Simulation summary

tetragonal Cu<sub>4</sub>Nb<sub>5</sub>Si<sub>4</sub> (I4/m), O in an interstitial position (O<sub>i</sub>) by DFT (r2SCAN) -> single-atom oxygen binding energy in the host 1.88 eV, effective volume of one added oxygen atom 6.4 Å^3, change in the cell's net magnetic moment due to a single oxygen interstitial 0.00 μ_B
tetragonal Sn<sub>2</sub>InSb (I-42d) by r2SCAN+rVV10 -> K<sub>0</sub> 42 GPa
rhombohedral Al<sub>2</sub>Ga<sub>2</sub>Rh<sub>2</sub>Mn (R-3m) by DFT (r2SCAN) -> K<sub>0</sub> 147 GPa
orthorhombic CoMnNb (Imma), (301) surface by DFT (r2SCAN) -> work function 4.11 eV
Heusler Pd<sub>2</sub>LiSi by DFT (r2SCAN) -> magnetic moment 0.00 μB/atom
cubic Y<sub>3</sub>RbF<sub>10</sub> (Fm-3m) by r2SCAN+rVV10 -> ρ<sub>calc</sub> 4.69 g/cm3, energy above the lowest-energy combination of other phases -13 meV/atom, crystal binding energy relative to isolated atoms 5.98 eV per atom
rhombohedral SmCeN<sub>2</sub> (R-3m) by r2SCAN, for its lowest face -> surface energy 0.95 J/m2, electron work function 1.75 eV
monoclinic Co<sub>4</sub>Ca<sub>7</sub>Na<sub>5</sub>N<sub>12</sub> (Pm) by hybrid DFT (HSE06) -> calculated E<sub>gap</sub> 1.31 eV